First-principles data

Al3As2P (No. 44) by WC => atomic volume 22 Å^3/atom
NiFeB2 (No. 11), (010) face, 6.0 Å slab by LDA (remark: doubtful: it includes the strain energy of another functional's geometry) => surface formation energy 3.6 J/m^2
Ti2HfC3 (No. 71) by SCAN (remark: doubtful: it includes the strain energy of another functional's geometry) => enthalpy of formation -1.0 eV per atom
AlF3 (No. 63) by PBE => calculated largest eigenvalue gap in the neighborhood of the Fermi level 7.667 eV, calculated ε(lowest unoccupied) − ε(highest occupied) 7.667 eV [experiment: AlF3 (R-3c): band gap 11.0 eV (approximate value)]
α-MoSi2 (No. 139), (110) face, 11.3 Å slab by PBEsol => DOS at EF 0.339 states/eV per atom
ZnMgLi4SiGeO8 (No. 6) by SevenNet-0 (machine-learned potential) => Voigt–Reuss–Hill shear modulus 41.36 GPa, Hill Young's modulus EH 106.4 GPa, highest zone-center phonon frequency of the computed cell 861.6 cm-1, enthalpy of mixing ΔH_mix from the Pm end members Li4Mg2SiGeO8 and Li4Zn2SiGeO8 0.079 meV atom⁻¹
SnGe (No. 25), (100) face, H-capped slab of thickness 6.6 Å by PBE => slab thickness between the outermost non-H nuclei 4.394 Å, minimum interatomic distance excluding H atoms 2.475 Å
γ-SnF2 (P41212), (001) surface, 10.2 Å film by LDA => E_vac − E_VBM 5.7 eV
In4Sb3P (P-43m), Zn substituting for In, 12.5% Zn by PBE => lattice constant a 6.396 Å, doped-site bond distance d_avg, averaged over the 4 nearest neighbours 2.636 Å, change in average atomic volume -3.444 %
Al3CuTi (No. 156), (11-20) face, 6.2 Å slab by PBEsol => average nearest-neighbor distance 2.538 Å, distance between the top and bottom atomic planes of the slab 4.509 Å, separation of the closest pair of atoms 2.371 Å
Mn3MgTe4 (No. 115), neutral Mn-on-Mg antisite defect (MnMg), 32-atom supercell, referenced to the pure elements by PBEsol => formation enthalpy 1.7 eV
TiZrO4 (No. 12), (100) face, 6.1 Å slab by PBE => electron affinity 4.1 eV